| Compound | Symmetry | Case | Method | Remark | IP [eV] | experiment |
|---|---|---|---|---|---|---|
| BaLaAlO₄(001) | #19 | La-terminated, with O beneath, from the bulk band edges | HSE06 hybrid DFT | - | 5.12 | - |
| elpasolite Cs2NaBiF6 | Fm-3m | (100) surface, ending in half a plane of Cs2F2 over NaBiF4, from the bulk band edges | r2SCAN meta-GGA | - | 5.39 | - |
| K(H₂SO₄)(HSO₄) | #14 | (010) facet, O-terminated, with half a layer of S₂O₄, H, H, O and HO beneath, from the bulk band edges | r2SCAN meta-GGA | - | 8.76 | - |
| monoclinic Sr₂SiO₄(001) | - | Sr-terminated, with O beneath, from the bulk band edges | r2SCAN meta-GGA | - | 4.45 | - |
| ZnHfN₂(112̄0) | #156 | ZnHfN₂-terminated, with ZnHfN₂ beneath, from the bulk band edges | r2SCAN meta-GGA | - | 4.31 | - |
| V₂O₅(011) | #62 | O-terminated, with V beneath, from the bulk band edges | HSE06 hybrid DFT | - | 10.07 | - |
| SrFeP₂O₇(100) | #14 | SrO-terminated, with PO beneath, from the bulk band edges | r2SCAN+U | - | 4.14 | - |
| Ba₂CaWO₆(001) | #87 | CaWO₄-terminated, with O beneath, from the bulk band edges | r2SCAN meta-GGA | - | 5.72 | - |
| AgSnO(AsO₄) | #15 | (110) facet, O-terminated, with AgOAs beneath, from the bulk band edges | r2SCAN meta-GGA | - | 6.94 | - |
| Sr2CdAs2 | Cmc21 | (100) surface, ending in Sr2CdAs2 over Sr2CdAs2, from the bulk band edges | HSE06 hybrid DFT | - | 4.10 | - |
| BiCr3(BO3)4 | R32 | (10-11) surface, ending in O over O and Cr, from the bulk band edges | HSE06 hybrid DFT | - | 7.24 | - |
| LTO La₂CuO₄(110) | - | terminated by half a layer of Cu, with La beneath, from the bulk band edges | r2SCAN meta-GGA | - | 3.35 | - |
| ScNbCo₂Bi₂(100) | #31 | ScNbCo₂Bi₂-terminated, with ScNbCo₂Bi₂ beneath, from the bulk band edges | HSE06 hybrid DFT | - | 4.22 | - |
| Al₂GeSe(101) | #122 | terminated by half a layer of Al, with Se beneath, from the bulk band edges | r2SCAN meta-GGA | - | 5.08 | - |
| AuAlTe₂(010) | #72 | Te-terminated, with AuAl beneath, from the bulk band edges | HSE06 hybrid DFT | - | 5.35 | - |
| α-HgI₂(113) | #137 | I-terminated, with Hg beneath, from the bulk band edges | r2SCAN+rVV10 | - | 6.40 | - |
| Ba₂SiTe₂S₂(104̄) | #11 | terminated by Ba₀.₅Te₀.₅ (out of Ba₂SiTe₂S₂), with half a layer of Ba₂SiTe₂S₂, Ba₁.₅SiTe₁.₅S₂ (out of Ba₂SiTe₂S₂) and Ba₂SiTe₂S₂ beneath, from the bulk band edges | HSE06 hybrid DFT | - | 3.78 | - |
| LaAgOS | P4/nmm | (101) surface, ending in La over AgO, from the bulk band edges | HSE06 hybrid DFT | - | 3.98 | - |
| high-temperature BaGeO₃(011) | - | BaO-terminated, with O beneath, from the bulk band edges | HSE06 hybrid DFT | - | 6.32 | - |
| LiSr₂Fe₂N₃(110) | #15 | terminated by half a layer of N, with LiSrFe beneath, from the bulk band edges | r2SCAN meta-GGA | - | 2.54 | - |
| xenotime YPO₄(100) | - | O-terminated, with YPO₂ beneath, from the bulk band edges | r2SCAN meta-GGA | - | 7.94 | - |
| La₂CF₂(0001) | #164 | F-terminated, with La beneath, from the bulk band edges | r2SCAN meta-GGA | - | 3.44 | - |
| wurtzite-derived ZnSiN₂(100) | - | N-terminated, with ZnSi, N and N beneath, from the bulk band edges | r2SCAN meta-GGA | - | 6.41 | - |
| cubic BaSnO3 | Pm-3m | (100) surface, ending in SnO2 over BaO, from the bulk band edges | r2SCAN meta-GGA | - | 6.01 | BaSnO3 (Pm-3m): ionisation energy = 7.01 eV |
| Ca3SiO | Pm-3m | (100) surface, ending in half a plane of Ca2O over CaSi, from the bulk band edges | r2SCAN meta-GGA | The ionisation energy lies outside the usual range, so it may be wrong | 1.56 | - |
| TmN | Fm-3m | (110) surface, ending in TmN over TmN, from the bulk band edges | HSE06 hybrid DFT | 4f levels left out | 3.65 | - |
| Sc₂Se₃(101̄) | #15 | Sc₂Se₃-terminated, with Sc₂Se₃ beneath, from the bulk band edges | HSE06 hybrid DFT | - | 5.71 | - |
| PtP₂O₇(111̄) | #14 | O-terminated, with O (out of 3 O), O, P, PO₂, O, 2 O (out of 3 O) and O beneath, from the bulk band edges | r2SCAN meta-GGA | - | 9.64 | - |
| Nb₂S₉(11̄0) | #2 | S-terminated, with S and 2 S beneath, from the bulk band edges | r2SCAN+rVV10 | - | 5.14 | - |
| La3CoGaS7 | P63 | (10-10) surface, ending in half a plane of Co over S, S, LaS, LaS, GaS, La, S, S, S, S, La, GaS, LaS, LaS, S, S and 2 Co, from the bulk band edges | HSE06 hybrid DFT | - | 6.05 | - |
| K₃MnCrO₈(112̄0) | #160 | terminated by 2 O, with K₃MnCrO₄ beneath, from the bulk band edges | r2SCAN meta-GGA | - | 6.80 | - |
| BaSrCu2O4 | Amm2 | (100) surface, ending in BaCuO2 over SrCuO2, from the bulk band edges | HSE06 hybrid DFT | - | 3.98 | - |